Computed values

[ωB97M-V//ωB97X-D3(BJ)] gaseous Pb(OH), name: hydroxolead: Pb 6p character of the vertically ionized orbital = 93 %, portion of the vertically ionised orbital falling outside the shells occupied in the free atoms = 4 %, r.m.s. radius of the orbital that loses an electron on vertical ionisation = 1.9 angstrom
[ωB97M-V//ωB97X-D3(BJ)] gaseous PbF, name: lead monofluoride: Pb 6p character of the vertically ionized orbital = 92 %, F 2p character of the vertically ionized orbital = 4 %, portion of the vertically ionised orbital falling outside the shells occupied in the free atoms = 4 %, r.m.s. radius of the orbital that loses an electron on vertical ionisation = 1.9 angstrom